With HSE06, we obtain for TiNbRh6Tl4 in Cmmm a ΔE_f of -0.36 eV atom⁻¹.
With r2SCAN, we obtain for ordered Hg0.5Cd0.5Se0.5Te0.5 in P3m1 a ΔE_f of -0.41 eV atom⁻¹.
Calculations on La3RuPb in Pm-3m with SCAN yield a ΔE_f of -0.59 eV atom⁻¹.
With RPA@r2SCAN, we obtain for LaNbP2 in R-3m (remark: doubtful: it includes the strain energy of another functional's geometry) a ΔE_f of -1.14 eV atom⁻¹.
With MACE-MPA-0 (machine-learned potential), we obtain for PbGe3Te4 in Pm-3m a ΔE_f of -0.13 eV atom⁻¹.
With HSE06, we obtain for Zn4HfGeO8 in C2/m a ΔE_f of -2.01 eV atom⁻¹.
Calculations on ordered Sn0.5Si2.5N4 in I-4 with PET-OMAD-S (machine-learned potential) yield a ΔE_f of -0.88 eV atom⁻¹.
Calculations on CrOF2 in P4/mmm with PBEsol (remark: not the ground state) yield a ΔE_f of -2.22 eV atom⁻¹.